Computed values

r2SCAN run on monoclinic cesium rubidium protactinium oxide (Cs2RbPaO4) (#10) finished: mean Cs Bader volume = 33.6 Å^3, mean Rb Bader volume = 25.0 Å^3, mean Pa Bader volume = 16.9 Å^3, mean O Bader volume = 16.6 Å^3
r2SCAN+rVV10 run on Cs3Pb2I3Br4 (Immm) finished: mean Cs Bader volume = 43.9 Å^3, mean Pb Bader volume = 24.6 Å^3, mean I Bader volume = 53.1 Å^3, mean Br Bader volume = 46.2 Å^3
r2SCAN run on Tm3InN (Pm-3m) finished: mean Tm Bader volume = 17.0 Å^3, mean In Bader volume = 38.5 Å^3, mean N Bader volume = 14.3 Å^3
r2SCAN run on Co3Ni4Ir2 (C2/m) finished: mean Co Bader volume = 10.1 Å^3, mean Ni Bader volume = 10.4 Å^3, mean Ir Bader volume = 16.5 Å^3
r2SCAN run on cubic intermetallic Y3Co4Ga4 (#217) finished: mean Y Bader volume = 16.7 Å^3, mean Co Bader volume = 15.0 Å^3, mean Ga Bader volume = 20.6 Å^3
r2SCAN run on NZP-type rubidium zirconium phosphate finished: mean Rb Bader volume = 27.0 Å^3, mean Zr Bader volume = 10.0 Å^3, mean P Bader volume = 2.8 Å^3, mean O Bader volume = 17.1 Å^3
r2SCAN run on orthorhombic intermetallic HfIr6Ga5 (#71) finished: mean Hf Bader volume = 11.2 Å^3, mean Ir Bader volume = 18.5 Å^3, mean Ga Bader volume = 10.3 Å^3
r2SCAN run on monoclinic Ge1 La4 Sb1 (#11) finished: mean La Bader volume = 29.6 Å^3, mean Ge Bader volume = 36.4 Å^3, mean Sb Bader volume = 43.9 Å^3
r2SCAN run on tetragonal intermetallic LaCo9Ga4 (#140) finished: mean La Bader volume = 20.6 Å^3, mean Co Bader volume = 12.6 Å^3, mean Ga Bader volume = 13.8 Å^3
r2SCAN+U+rVV10 run on tetragonal potassium chromium iodide (K2CrI4) (#139) finished: mean K Bader volume = 24.5 Å^3, mean Cr Bader volume = 13.2 Å^3, mean I Bader volume = 51.9 Å^3
r2SCAN+rVV10 run on monoclinic C5H8S2 (#14) finished: mean C Bader volume = 8.7 Å^3, mean H Bader volume = 6.2 Å^3, mean S Bader volume = 25.8 Å^3
r2SCAN run on triclinic barium gold fluoride (BaAuF6) (#2) finished: mean Ba Bader volume = 23.1 Å^3, mean Au Bader volume = 13.1 Å^3, mean F Bader volume = 13.5 Å^3
r2SCAN run on trigonal scandium nickel silicide (Sc2Ni12Si7) (#147) finished: mean Sc Bader volume = 10.4 Å^3, mean Ni Bader volume = 12.4 Å^3, mean Si Bader volume = 12.4 Å^3
r2SCAN run on CaPd5Au6 (Cmmm) finished: mean Ca Bader volume = 11.2 Å^3, mean Pd Bader volume = 16.0 Å^3, mean Au Bader volume = 18.6 Å^3
r2SCAN run on monoclinic intermetallic Mg8SnBi2 (#12) finished: mean Mg Bader volume = 12.8 Å^3, mean Sn Bader volume = 56.0 Å^3, mean Bi Bader volume = 53.3 Å^3
r2SCAN+rVV10 run on orthorhombic F1 La4 P3 (#65) finished: mean La Bader volume = 23.5 Å^3, mean P Bader volume = 31.1 Å^3, mean F Bader volume = 16.6 Å^3
r2SCAN run on monoclinic ordered Sr0.5Ca0.5S3 (#5) finished: mean Sr Bader volume = 19.0 Å^3, mean Ca Bader volume = 14.1 Å^3, mean S Bader volume = 26.3 Å^3
r2SCAN run on orthorhombic lanthanum zirconate (#36) finished: mean La Bader volume = 19.4 Å^3, mean Zr Bader volume = 10.1 Å^3, mean O Bader volume = 14.9 Å^3
r2SCAN+rVV10 run on C6H6Br2 (P3221) finished: mean C Bader volume = 11.2 Å^3, mean H Bader volume = 6.6 Å^3, mean Br Bader volume = 35.3 Å^3
r2SCAN run on hexagonal hafnium titanium gallium antimonide (Hf3Ti7Ga3Sb3) (#189) finished: mean Hf Bader volume = 18.7 Å^3, mean Ti Bader volume = 12.5 Å^3, mean Ga Bader volume = 22.9 Å^3, mean Sb Bader volume = 27.2 Å^3
r2SCAN+rVV10 run on orthorhombic Cl1 Ni1 Se1 (#59) finished: mean Ni Bader volume = 10.1 Å^3, mean Se Bader volume = 22.4 Å^3, mean Cl Bader volume = 25.0 Å^3
r2SCAN+rVV10 run on monoclinic Hf2 S6 Te1 (#12) finished: mean Hf Bader volume = 12.2 Å^3, mean Te Bader volume = 18.7 Å^3, mean S Bader volume = 28.3 Å^3
r2SCAN run on tetragonal O6 Se1 Y2 (#142) finished: mean Y Bader volume = 12.5 Å^3, mean Se Bader volume = 7.3 Å^3, mean O Bader volume = 13.5 Å^3
r2SCAN run on NiCu (I41/amd) finished: mean Ni Bader volume = 11.0 Å^3, mean Cu Bader volume = 10.8 Å^3